formula	case	method	remark	E_seg at the most favorable segregation site, relative to a substitutional site in bulk Ru (negative if bound) [eV]
Al at the (11-22)[1-100] symmetric tilt grain boundary in hcp Ru	one solute atom per 0.95 nm²	PBEsol	the same calculation in r2SCAN missed its lab check	-0.34